Computed values

Al substituting for Si in feldspar-type SrGa₂Si₂O₈ (site 8f at 0.14 0.42 0.9) was studied in r²SCAN with HSE06 band edges, where its (1+/0) donor level above the valence band equals 0.28 eV, its (1+/0) donor level below the conduction band equals 5.58 eV, its (0/1-) acceptor level above the valence band equals 1.24 eV and its (0/1-) acceptor level below the conduction band equals 4.62 eV.

A H–H defect pair (Hᵢ–Hᵢ) in magnesium oxide was studied in HSE06, where its (2+/0) transition level above the valence band equals 3.48 eV, its (2+/0) transition level below the conduction band equals 3.06 eV, its (0/2-) transition level above the valence band equals 6.06 eV and its (0/2-) transition level below the conduction band equals 0.48 eV.